formula; space group; case; method; result; observed
BaSrRu2O6; I-42m; Bi substituting for Ru, 1 in 6; r2SCAN-L; "density of states within about 0.4 eV of the Fermi level 0.311 states/eV per atom; spin polarisation near the Fermi level -47.87 %; net spin moment of the cell 10.9 μB; largest spin moment on one atom 1.774 μB"; -
Mo3S7SnTe; P3m1, No. 156; Cr atom occupying a Mo lattice site (Cr_Mo) (site 1 of 3), substitution level 1/9; HSE06 hybrid DFT; "density of states within about 0.4 eV of the Fermi level 0.071 states/eV per atom; net spin moment of the cell 0.049 μB; largest spin moment on one atom 2.463 μB"; -
AsCu3S4; I-42m, No. 121; -; DFT-LDA; density of states within about 0.4 eV of the Fermi level 0.235 states/eV per atom; -
L12 FePd3; Pm-3m; -; r2SCAN+rVV10; "density of states within about 0.4 eV of the Fermi level 0.703 states/eV per atom; spin polarisation near the Fermi level -45.34 %; largest spin moment on one atom 3.568 μB"; ordered moment = 3.1 μB (Cu3Au type, for Fe, atomically ordered, neutron diffraction)
GaMnPd2; I4/mmm, No. 139; neutral Pd antisite on the Mn site (Pd_Mn), 32-atom host supercell; DFT (PBEsol); "density of states within about 0.4 eV of the Fermi level 0.418 states/eV per atom; spin polarisation near the Fermi level -25.26 %; net spin moment of the cell 28.68 μB; largest spin moment on one atom 3.751 μB"; -
Ti2STe3; Pm; -; vdW-DF-cx; density of states within about 0.4 eV of the Fermi level 0.486 states/eV per atom; -
N2SSc4Sn; P-6m2, No. 187; -; DFT-LDA; density of states within about 0.4 eV of the Fermi level 0.349 states/eV per atom; -
Cu2HgSe3SnTe; Cm, No. 8; -; optPBE-vdW; density of states within about 0.4 eV of the Fermi level 0.165 states/eV per atom; -
InMg4Pd3; P4/mmm, No. 123; Al atom occupying a Mg lattice site (Al_Mg), substitution level 1/16; TM; density of states within about 0.4 eV of the Fermi level 0.343 states/eV per atom; -
IrPt7; Fm-3m, No. 225; -; DFT (PBEsol); density of states within about 0.4 eV of the Fermi level 1.474 states/eV per atom; -
Nb2W2S7Te; P3m1; Sb substituting for Nb (3-fold site), 25% Sb; DFT-LDA; density of states within about 0.4 eV of the Fermi level 0.378 states/eV per atom; -
Ca2Cu4Si3Zn; P-4m2, No. 115; neutral Cu antisite on the Si site (Cu_Si) (4-fold site), 30-atom host supercell; DFT-LDA; density of states within about 0.4 eV of the Fermi level 0.421 states/eV per atom; -
S7TaTeW3; P3m1, No. 156; As atom occupying a S lattice site (As_S) (site 3 of 7), substitution level 1/28; HSE06+D3(BJ); density of states within about 0.4 eV of the Fermi level 0.220 states/eV per atom; -
Al3IrLa; I4mm, No. 107; Zr atom occupying a La lattice site (Zr_La), substitution level 1/5; r2SCAN meta-GGA; density of states within about 0.4 eV of the Fermi level 0.523 states/eV per atom; -
Al3Co4Ge4Si; I-42m, No. 121; -; r2SCAN meta-GGA; "density of states within about 0.4 eV of the Fermi level 0.587 states/eV per atom; energy of mixing from CoSiGe and CoAlGe in the P4/nmm structure -4.032 meV/atom"; -
MoO5V; P4/n, No. 85; W atom occupying a Mo lattice site (W_Mo), substitution level 1/4; r2SCAN meta-GGA; "density of states within about 0.4 eV of the Fermi level 0.025 states/eV per atom; spin polarisation near the Fermi level 54.95 %; largest spin moment on one atom 0.725 μB"; -
Au4In3Sb; Pmm2, No. 25; Hg atom occupying an Au lattice site (Hg_Au) (next to 2 Au, 3 In and 4 Sb), with 25% mercury; N12; density of states within about 0.4 eV of the Fermi level 0.383 states/eV per atom; -
LaPt3PdB; P-31m; neutral Pt-on-B antisite, 36-atom cell; MS0; density of states within about 0.4 eV of the Fermi level 0.411 states/eV per atom; -
BaCo2Ga3; Cmcm, No. 63; -; DFT (PBEsol); density of states within about 0.4 eV of the Fermi level 0.768 states/eV per atom; -
Al; I4/mmm, No. 139; -; HISS; density of states within about 0.4 eV of the Fermi level 0.321 states/eV per atom; -
Ge4HfNi2Ti; P4mm, No. 99; -; HSE06 hybrid DFT; density of states within about 0.4 eV of the Fermi level 0.478 states/eV per atom; -
Cu5Mg; F-43m, No. 216; -; BLYP; density of states within about 0.4 eV of the Fermi level 0.320 states/eV per atom; -
SrAg2Al2; Cmme; Sn substituting for Al (4-fold site), 1 in 12; optB88-vdW; density of states within about 0.4 eV of the Fermi level 0.472 states/eV per atom; -
GePt2; P31m, No. 157; Nb atom occupying a Pt lattice site (Nb_Pt) (11-fold site), substitution level 1/18; optB88-vdW; density of states within about 0.4 eV of the Fermi level 0.340 states/eV per atom; -